orthorhombic BiTiHf [Pnma, no. 62] by r2SCAN+SOC (remark: doubtful: it includes the strain energy of another functional's geometry) → formation energy -0.17 eV per atom
MgMo4Ir5 [P4/mmm] by HSE06 → density of states within about 0.2 eV of the Fermi level 0.408 states/eV per atom